Ag3 Cu1 S4 Se2 Sn2 [P1] was studied in r2SCAN meta-GGA, where its energy of mixing from Ag2SnS2Se and Cu2SnS2Se in the Cmc21 structure equals 1.423 meV/atom.